First-principles data

P$\bar{1}$ HfZrO$_4$(101) [baddeleyite (-101)] grown on Pbam Pb$_3$O$_4$(100) by r2SCAN+rVV10 with HSE06 band edges -> valence offset (film less substrate) -0.99 eV, conduction offset (film less substrate) 2.64 eV
CuZn(110) in contact with molybdenum disilicide-structured WSi$_2$(110) by r2SCAN+rVV10 -> work of separation 3.04 J/m², work of adhesion (at most twice the metal's surface energy) 3.04 J/m², contact angle 28 degrees, spacing 2.13 Å